{"compound": "orthorhombic RbGdMnSe₃", "space_group": "#63", "method": "r²SCAN+rVV10", "closest Mn–Se contact distance [Å]": 2.48, "closest Gd–Se contact distance [Å]": 2.90, "closest Rb–Se contact distance [Å]": 3.45}